Computed values

(11-20) In3GaPAs3 surface [P3m1], 10.5 Å film by DFT-PBEsol -> EA 4.10 eV
Ge5Si3 [P-4m2] by DFT (r2SCAN) -> cell length a 3.945 angstrom, lattice constant c 11.15 angstrom
K3TiNb2O9 [P-3m1], V_{O}[0] defect (next to 1 Nb and 1 Ti), 30-atom cell, from the pure elements by MACE-MPA-0 (machine-learned potential) -> E_f 0.14 eV
Co2PtNi2, (110) film, about 7 Å thick (on the ordered crystal's own axes), with Al for the outermost Pt by DFT-PBEsol -> near-Fermi-level density of states (DOS, window half-width ≈ 0.2 eV) 1.033 states/eV per atom, degree of spin polarisation around E_F -55.11 %, highest spin moment of any atom 1.870 μ_B
Cs2Ba3Cu2Sb2S10 [P-1], Sn substituting for Sb, 1 in 4 by hybrid DFT (HSE06) (remark: doubtful: it includes the strain energy of another functional's geometry) -> substitution energy 0.64 eV
Sr4Mg3Al [P4/mmm], (110) surface, 8.6 Å film by r2SCAN+rVV10 -> electron work function 2.93 eV
Zr3CrO [Cmcm] by DFT (LDA) (remark: doubtful: it includes the strain energy of another functional's geometry) -> formation energy from the elements -1.17 eV per atom
(100) Sr2BeP2 surface [Cmc2_1], 3.9 Å film by HSEsol+SOC (remark: doubtful: it includes the strain energy of another functional's geometry) -> surface formation energy 0.69 J/m²
K2BaPtO4 [I-4m2], Bi substituting for Pt, 1 in 4 by PET-OMAD-S (machine-learned potential) -> substitution energy -0.11 eV
(010) Sc3PTe surface [P2_1/m], 7.8 Å film by HISS+SOC -> electron work function 3.43 eV
(010) LaRh6In5 surface [Cmmm], 20.4 Å film by DFT-PBEsol -> electron work function 4.65 eV
CuGa2AsTe2, (100) film, about 10 Å thick (on the ordered crystal's own axes) by DFT-PBEsol -> EA 4.12 eV
Hg5O4Cl2 [Ibam], V_{Hg}[0] defect (site 1 of 3), 44-atom cell, from the pure elements by DFT-PBEsol (remark: doubtful) -> E_f 3.04 eV
Ti3NbC2N2 [R3m] by hybrid DFT (HSE06) -> calculated E_gap 0.00 eV
Li2O [P4_2/mnm] by r2SCAN+D4 -> formation energy from the elements -1.93 eV per atom; vs measured: Li2O (cubic, Fm-3m): formation enthalpy = -597.9 kJ/mol (298.15 K)
(10-10) SrSn2Se3 surface [P-3m1], 3.7 Å film by SevenNet-0 (machine-learned potential) -> surface formation energy 0.31 J/m²
BaCo2F6 [P-31m] by hybrid DFT (HSE06) -> magnetization M 0.67 Bohr magnetons per atom
(010) Cs2Cd2SPo2 surface [C2/m], 11.8 Å film by r2SCAN+rVV10 (remark: doubtful: it includes the strain energy of another functional's geometry) -> surface formation energy 0.38 J/m²
(001) CrPdAs surface [Pnma], 3.8 Å film by hybrid DFT (HSE06) -> magnetization M 1.35 Bohr magnetons per atom
K2NaScF6 [I4/m], (100) surface, 8.9 Å film by HSE12s -> calculated direct band gap 7.226 eV
(110) Ti3VCo4 surface [P4/mmm], 6.2 Å film by DFT-PBEsol -> electron work function 4.28 eV
(100) Na2CdGeO4 surface [I-4], 12.8 Å film by mBEEF (remark: doubtful: it includes the strain energy of another functional's geometry) -> surface formation energy 1.03 J/m²
(101) CdCoOS surface [P4/nmm], 10.2 Å film by DFT (r2SCAN) -> valence band maximum below the vacuum level 5.07 eV
AgCu8In3 [Cm] by DFT-PBEsol -> near-Fermi-level density of states (DOS, window half-width ≈ 0.4 eV) 0.370 states/eV per atom
ScV4Al8 [I4/mmm], neutral Al vacancy (12-fold site), 26-atom cell by DFT (r2SCAN) -> average outward relaxation of the first-neighbor shell around the defect -0.028 angstrom, maximum change in position of a host atom 0.102 angstrom
HfPd6Al [P4/mmm], Ta_{Hf} defect, 1 in 4 by DFT (r2SCAN) -> near-Fermi-level density of states (DOS, window half-width ≈ 0.4 eV) 0.367 states/eV per atom
LaFI2 [P6_3/mmc], sheet, 1 layer by r2SCAN+D3(BJ) -> calculated direct band gap 3.116 eV
chalcopyrite CuAlSe2 [I-42d], Pd substituting for Cu, 1 in 16 by RS-DDH (remark: doubtful) -> calculated largest E_g near the Fermi energy 1.294 eV, calculated energy gap between occupied and unoccupied states 1.294 eV; vs measured: undoped CuAlSe2 (I-42d): band gap = 2.72 eV (298 K, direct)
Ba2Au2Sn [Immm], (100) surface, 7.1 Å film by r2SCAN+D3(BJ) -> electron work function 2.69 eV
Mg2HfIn [P4/mmm], Nb_{Hf} defect, 1 in 8 by r2SCAN+SOC (remark: doubtful: it includes the strain energy of another functional's geometry) -> substitution energy 0.45 eV
(10-10) MnPtF6 surface [R-3], 6.0 Å film by DFT (r2SCAN) (remark: not the ground state) -> magnetization M 0.50 Bohr magnetons per atom
(111) PuRh3 surface [Pm-3m], 9.1 Å film by SOGGA (remark: doubtful: it includes the strain energy of another functional's geometry) -> surface formation energy 2.31 J/m²